monoclinic C<sub>13</sub>H<sub>13</sub>N (space group P2<sub>1</sub>)
functional: HSE06 hybrid DFT
theoretical min. direct gap: 4.11 eV
theoretical E<sub>g</sub> (with SOC): 4.05 eV